DFT results

rhombohedral NaLaS2 (sodium lanthanum sulfide) [No. 166]
functional: r²SCAN
energy of formation: -2.13 eV/atom

monoclinic As3In4Sb [No. 11]
functional: HSE
computed least direct gap: 0.64 eV
computed band gap with spin-orbit coupling: 0.54 eV

(110)-oriented tetragonal O4Pb2Zr surface [No. 135]
functional: r²SCAN
ionization energy: 4.78 eV

RaBa3SrO(O2)4 [I4mm]
functional: r²SCAN
net moment: 0.00 μB/atom